DFT results

crystal & space group & case & functional & mean distance to the nearest neighbour [Å] & distance between the film's outermost nuclei [Å] & shortest distance between two atoms [Å] \\
\hline
Ti4SnC2P & P-6m2 & (11-20) surface, 6.3 Å film & r2SCAN & 2.189 & 5.390 & 1.976 \\